At the HSE06 (relaxed in HSE06) level, interstitial O in amorphous InGaZnO4 (at a site where it rests at charge 0 as a peroxide ion, with O bonded to In at 2.22 Å, and O bonded to Ga at 1.92 Å, Ga at 2.08 Å, In at 2.39 Å, Fermi level at the conduction band minimum, against ½O2) (remark: a learned potential made the glass; not checked against measurements, and a related check on crystals missed; one site in one model; includes a lasting rearrangement of the glass) shows an E_form, charge state -1 of 0.24 eV and an E_form, charge state -2 of -1.11 eV.